Relaxed structures from a DFT study of CH3CH(CH3)OH adsorbed on Mo(110) precovered with 5.3 Br per nm²

They can include metastable forms and reference structures, such as a clean host or a free molecule. Learned potentials proposed many of the starting structures, and made any amorphous part.

A slab (Br6C3H8Mo64O), relaxed in rev-vdW-DF2 with the first 32 atoms held:
82
Lattice="10.9074 0 0 -3.6358 10.2836 0 0 0 25" pbc="T T F"
Mo 0 0 6
Mo 2.727 0 6
Mo 5.454 0 6
Mo 8.181 0 6
Mo -0.909 2.571 6
Mo 1.818 2.571 6
Mo 4.545 2.571 6
Mo 7.272 2.571 6
Mo -1.818 5.142 6
Mo 0.909 5.142 6
Mo 3.636 5.142 6
Mo 6.363 5.142 6
Mo -2.727 7.713 6
Mo 0 7.713 6
Mo 2.727 7.713 6
Mo 5.454 7.713 6
Mo 0.909 1.285 8.226
Mo 3.636 1.285 8.226
Mo 6.363 1.285 8.226
Mo 9.089 1.285 8.226
Mo 0 3.856 8.226
Mo 2.727 3.856 8.226
Mo 5.454 3.856 8.226
Mo 8.181 3.856 8.226
Mo -0.909 6.427 8.226
Mo 1.818 6.427 8.226
Mo 4.545 6.427 8.226
Mo 7.272 6.427 8.226
Mo -1.818 8.998 8.226
Mo 0.909 8.998 8.226
Mo 3.636 8.998 8.226
Mo 6.363 8.998 8.226
Mo 4.532 2.563 10.441
Mo 7.272 2.588 10.442
Mo -2.73 7.72 10.45
Mo 5.469 7.71 10.408
Mo 5.46 0.005 10.456
Mo 8.184 0.003 10.477
Mo -0.898 2.57 10.487
Mo 1.807 2.573 10.491
Mo 0.908 5.133 10.47
Mo 3.636 5.14 10.466
Mo 6.356 5.149 10.462
Mo 9.094 5.125 10.469
Mo -0.004 7.709 10.454
Mo 2.724 7.717 10.481
Mo -0.906 10.281 10.474
Mo 7.266 10.279 10.459
Mo 3.652 1.283 12.582
Mo 6.333 1.286 12.636
Mo 9.021 1.352 12.606
Mo 5.492 3.823 12.583
Mo 8.231 3.818 12.645
Mo -0.851 6.43 12.616
Mo 1.781 6.442 12.609
Mo 4.511 6.434 12.632
Mo 7.178 6.462 12.596
Mo 3.706 8.939 12.567
Mo -1.847 9.017 12.588
Mo 6.412 8.962 12.644
Mo 0.913 1.252 12.685
Mo -0.069 3.937 12.74
Mo 2.772 3.878 12.654
Mo 0.912 8.991 12.712
Br 6.865 4.763 14.727
Br 2.55 9.908 14.735
Br 10.117 0.298 14.761
Br 3.082 5.731 14.787
Br -0.755 8.083 14.778
Br 2.612 1.926 14.884
O 0.1 3.901 14.978
H 0.799 3.29 15.303
H -1.387 5.115 15.615
H 8.839 2.747 16.043
C -0.688 4.419 16.101
H 0.739 5.995 16.544
C 9.465 3.284 16.768
C 0.222 5.173 17.054
H -0.742 2.568 17.228
H 0.977 4.498 17.491
H 8.815 3.682 17.561
H -0.373 5.593 17.878

A slab (Br6C3H8Mo64O), relaxed in rev-vdW-DF2 with the first 32 atoms held:
82
Lattice="10.9074 0 0 -3.6358 10.2836 0 0 0 25" pbc="T T F"
Mo 0 0 6
Mo 2.727 0 6
Mo 5.454 0 6
Mo 8.181 0 6
Mo -0.909 2.571 6
Mo 1.818 2.571 6
Mo 4.545 2.571 6
Mo 7.272 2.571 6
Mo -1.818 5.142 6
Mo 0.909 5.142 6
Mo 3.636 5.142 6
Mo 6.363 5.142 6
Mo -2.727 7.713 6
Mo 0 7.713 6
Mo 2.727 7.713 6
Mo 5.454 7.713 6
Mo 0.909 1.285 8.226
Mo 3.636 1.285 8.226
Mo 6.363 1.285 8.226
Mo 9.089 1.285 8.226
Mo 0 3.856 8.226
Mo 2.727 3.856 8.226
Mo 5.454 3.856 8.226
Mo 8.181 3.856 8.226
Mo -0.909 6.427 8.226
Mo 1.818 6.427 8.226
Mo 4.545 6.427 8.226
Mo 7.272 6.427 8.226
Mo -1.818 8.998 8.226
Mo 0.909 8.998 8.226
Mo 3.636 8.998 8.226
Mo 6.363 8.998 8.226
Mo 5.441 0.005 10.42
Mo 3.634 5.124 10.445
Mo 6.375 5.15 10.437
Mo 5.438 7.708 10.444
Mo -0.002 0.005 10.463
Mo 8.184 -0.001 10.483
Mo -0.898 2.581 10.46
Mo 1.815 2.589 10.475
Mo 4.557 2.561 10.468
Mo 7.272 2.558 10.457
Mo -1.805 5.13 10.494
Mo 0.899 5.146 10.487
Mo -2.727 7.716 10.475
Mo 0.009 7.718 10.458
Mo 2.721 7.71 10.474
Mo -0.905 10.277 10.451
Mo 3.728 1.246 12.599
Mo 0.845 1.274 12.601
Mo 9.087 1.295 12.623
Mo 2.677 3.902 12.641
Mo 5.451 3.873 12.576
Mo 8.184 3.858 12.606
Mo 1.882 6.362 12.609
Mo 4.576 6.426 12.631
Mo 7.228 6.461 12.571
Mo -1.787 8.97 12.592
Mo 0.852 9.033 12.648
Mo 3.563 9.048 12.554
Mo 6.41 1.292 12.669
Mo -0.9 6.442 12.698
Mo 6.355 8.985 12.717
Mo 0.07 3.763 12.761
Br 4.06 2.976 14.717
Br 8.308 5.598 14.742
Br 4.695 8.071 14.734
Br 0.784 7.409 14.766
Br -2.934 9.884 14.758
Br 7.861 1.635 14.962
O -0.12 3.579 14.985
H -0.875 2.995 15.219
H 1.522 4.463 15.78
H 1.729 1.981 16.079
C 0.68 3.879 16.184
H -0.473 5.65 16.708
C 1.169 2.584 16.804
H 0.319 1.988 17.176
C -0.135 4.71 17.16
H -1.016 4.148 17.509
H 1.828 2.804 17.657
H 0.483 4.95 18.038

A slab (Br6C3H8Mo64O), relaxed in rev-vdW-DF2 with the first 32 atoms held:
82
Lattice="10.9074 0 0 -3.6358 10.2836 0 0 0 25" pbc="T T F"
Mo 0 0 6
Mo 2.727 0 6
Mo 5.454 0 6
Mo 8.181 0 6
Mo -0.909 2.571 6
Mo 1.818 2.571 6
Mo 4.545 2.571 6
Mo 7.272 2.571 6
Mo -1.818 5.142 6
Mo 0.909 5.142 6
Mo 3.636 5.142 6
Mo 6.363 5.142 6
Mo -2.727 7.713 6
Mo 0 7.713 6
Mo 2.727 7.713 6
Mo 5.454 7.713 6
Mo 0.909 1.285 8.226
Mo 3.636 1.285 8.226
Mo 6.363 1.285 8.226
Mo 9.089 1.285 8.226
Mo 0 3.856 8.226
Mo 2.727 3.856 8.226
Mo 5.454 3.856 8.226
Mo 8.181 3.856 8.226
Mo -0.909 6.427 8.226
Mo 1.818 6.427 8.226
Mo 4.545 6.427 8.226
Mo 7.272 6.427 8.226
Mo -1.818 8.998 8.226
Mo 0.909 8.998 8.226
Mo 3.636 8.998 8.226
Mo 6.363 8.998 8.226
Mo 0.009 0.007 10.443
Mo 5.445 0.009 10.418
Mo 3.633 5.13 10.444
Mo 6.38 5.143 10.441
Mo 5.45 7.715 10.447
Mo 8.185 7.692 10.44
Mo 8.179 0.008 10.469
Mo -0.909 2.579 10.483
Mo 1.816 2.574 10.497
Mo 4.555 2.563 10.468
Mo 7.269 2.566 10.46
Mo -1.801 5.128 10.5
Mo 0.902 5.143 10.482
Mo 0.004 7.715 10.459
Mo 2.72 7.714 10.469
Mo -0.898 10.276 10.463
Mo 9.16 1.241 12.625
Mo 0.836 1.302 12.63
Mo 6.383 1.28 12.635
Mo 2.676 3.918 12.639
Mo 5.443 3.881 12.581
Mo 1.888 6.374 12.624
Mo 4.566 6.441 12.618
Mo 7.245 6.446 12.556
Mo -1.85 8.994 12.573
Mo 0.92 8.994 12.628
Mo 3.576 9.041 12.574
Mo 6.353 8.971 12.617
Mo 3.728 1.218 12.666
Mo 8.152 3.826 12.663
Mo -0.884 6.462 12.68
Mo 0.08 3.803 12.77
Br 1.992 0.188 14.742
Br 8.303 5.659 14.748
Br 4.854 8.136 14.727
Br 7.858 1.883 14.84
Br 4.089 3.162 14.751
Br 0.809 7.431 14.779
O -0.053 3.664 15.035
H -0.741 3.005 15.267
H 1.49 4.695 15.857
C 0.662 4.087 16.254
H 1.887 2.297 16.37
H -0.604 5.822 16.642
C 1.189 2.869 16.988
C -0.242 4.921 17.147
H 0.36 2.208 17.291
H -1.11 4.331 17.484
H 1.716 3.187 17.9
H 0.322 5.23 18.039

A slab (Br6Mo64), relaxed in rev-vdW-DF2 with the first 32 atoms held:
70
Lattice="10.9074 0 0 -3.6358 10.2836 0 0 0 25" pbc="T T F"
Mo 0 0 6
Mo 2.727 0 6
Mo 5.454 0 6
Mo 8.181 0 6
Mo -0.909 2.571 6
Mo 1.818 2.571 6
Mo 4.545 2.571 6
Mo 7.272 2.571 6
Mo -1.818 5.142 6
Mo 0.909 5.142 6
Mo 3.636 5.142 6
Mo 6.363 5.142 6
Mo -2.727 7.713 6
Mo 0 7.713 6
Mo 2.727 7.713 6
Mo 5.454 7.713 6
Mo 0.909 1.285 8.226
Mo 3.636 1.285 8.226
Mo 6.363 1.285 8.226
Mo 9.089 1.285 8.226
Mo 0 3.856 8.226
Mo 2.727 3.856 8.226
Mo 5.454 3.856 8.226
Mo 8.181 3.856 8.226
Mo -0.909 6.427 8.226
Mo 1.818 6.427 8.226
Mo 4.545 6.427 8.226
Mo 7.272 6.427 8.226
Mo -1.818 8.998 8.226
Mo 0.909 8.998 8.226
Mo 3.636 8.998 8.226
Mo 6.363 8.998 8.226
Mo 5.436 0.002 10.414
Mo 3.641 5.121 10.443
Mo 0.009 0 10.459
Mo 1.824 2.58 10.455
Mo 4.551 2.564 10.469
Mo 7.27 2.564 10.463
Mo 9.992 2.585 10.471
Mo 0.895 5.146 10.479
Mo 6.379 5.142 10.457
Mo 9.074 5.156 10.467
Mo -2.728 7.717 10.484
Mo 0.008 7.719 10.457
Mo 2.724 7.71 10.475
Mo 5.448 7.705 10.456
Mo -0.906 10.277 10.454
Mo 4.552 10.277 10.483
Mo 0.859 1.302 12.627
Mo 3.729 1.251 12.603
Mo 6.402 1.278 12.637
Mo 9.139 1.283 12.609
Mo 0.035 3.8 12.592
Mo 5.409 3.885 12.595
Mo 1.889 6.345 12.6
Mo 4.574 6.426 12.639
Mo 7.25 6.435 12.588
Mo -1.784 8.978 12.595
Mo 3.563 9.064 12.566
Mo 8.154 3.842 12.714
Mo 2.655 3.887 12.657
Mo -0.906 6.444 12.709
Mo 0.858 9.027 12.651
Mo 6.362 9 12.724
Br 3.968 2.951 14.734
Br 4.721 8.092 14.729
Br 7.849 1.978 14.789
Br 8.412 5.636 14.777
Br 0.799 7.375 14.755
Br -2.909 9.943 14.76
